Calculated properties

When Pd3Sb in Fm-3m is calculated with r2SCAN, the volume is 16.3 Å³ per atom.

When PdAgAu in Imm2 is calculated with r2SCAN, the density is 13.82 g/cm³, the energy above competing phases is 4 meV/atom, the cohesive energy is 3.58 eV/atom and the states at Fermi level is 0.28 per eV per atom.